Calculated properties

Task: estimate the PBEsol result for tetragonal potassium platinum iodide K₂PtI₄ [P4/mmm].
Answer: effective mass of electrons 0.55 m₀

Task: estimate the LDA result for P replacing S (P_S) (site 2 of 2) in monoclinic In₇GaSe₆S₂ [Pm] (substitution level 1/4) (remark: doubtful: it includes the strain energy of another functional's geometry).
Answer: energy of substitution 1.96 eV